We ran r2SCAN+rVV10 on V<sub>2</sub>C(010)/AlN(10-10) and found that its shortest nearest-neighbor distance across the interface is 1.94 Å and its interfacial dipole energy is 0.460 eV.

When Ta deposited on Ga<sub>2</sub>AsP(110) is calculated with r2SCAN with HSE06 band edges (remark: this method failed a lab check: a barrier's change between two contacts on one III–V crystal; this method failed a lab check: a barrier's change between two nitrides or other such compounds on Si or Ge), the Φ<sub>Bn</sub> is 1.39 eV and the Φ<sub>Bp</sub> is 0.415 eV.

We ran r2SCAN+rVV10 on Im-3m V(111) on Pnma PtSi(101) and found that its work of separation (WoS) is 4.76 J m⁻², its shortest nearest-neighbor distance across the interface is 2.39 Å and its contact potential difference Φ(V) − Φ(PtSi) is -1.47 eV.

When InTe(111)/GaP(110) is calculated with r2SCAN+rVV10 with HSE06 band edges (remark: this method failed a lab check: a barrier's change between two metals on one substrate), the Φ<sub>Bn</sub> is 1.12 eV and the Φ<sub>Bp</sub> is 1.09 eV.

We ran r²SCAN on D019 Al<sub>3</sub>Y and found that its K<sub>0</sub> is 74 GPa.

We ran r²SCAN on Be<sub>4</sub>RhNi<sub>4</sub>Si (P4/m) (partner: Cu(001)) and found that its work of adhesion W<sub>ad</sub> on Cu(001) (r2SCAN) is 3.06 J m⁻² and its wetting ratio W<sub>ad</sub>/2γ with Cu(001) (r²SCAN) is 0.88.

When Ir(111)/MnGa(101), lattice match 2 is calculated with r2SCAN+rVV10, the work of separation (WoS) is 4.63 J m⁻², the shortest nearest-neighbor distance across the interface is 2.60 Å and the contact potential difference Φ(Ir) − Φ(MnGa) is 1.02 eV.

We ran r2SCAN+rVV10 with HSE06 band edges on InP(110) covered by ZnSe(110) and found that its VBO (ZnSe relative to InP) is -0.440 eV and its CBO (ZnSe relative to InP) is 0.519 eV.